Calculated properties

decomposition of adsorbed CCCC to adsorbed CCC and adsorbed atomic carbon on the Ru(0001) surface / rev-vdW-DF2 (remark: this method missed its lab check) / activation barrier from the adsorbed reactant 1.05 eV
Mo(OH)Cl4* fragmentation step giving MoCl4* + OH* on an Mo(111) slab / r²SCAN+rVV10//rev-vdW-DF2 (remark: the same calculation in rev-vdW-DF2 missed its lab check; the path may rise further; only an estimate, as no saddle converged; further bonds break past the saddle; the top lies below the separated reactants or products) / activation barrier from the adsorbed reactant 0.00 eV
CHCHO* fragmentation step giving HCO* + CH* on an Rh(211) slab / optB88-vdW//rev-vdW-DF2 (remark: the same calculation in rev-vdW-DF2 missed its lab check) / activation barrier from the adsorbed reactant 0.95 eV
bond scission of adsorbed AlHF2 that gives AlHF* and F* on iridium (111) / optB88-vdW//rev-vdW-DF2 (remark: the same calculation in rev-vdW-DF2 missed its lab check; a bond is so stretched that an adsorbate may be little more than its pieces; the barrier may be too low, as DFT didn't follow the whole path; the barrier may be far too high, as the path may not begin at the reactant's lowest pose) / activation barrier from the adsorbed reactant 2.48 eV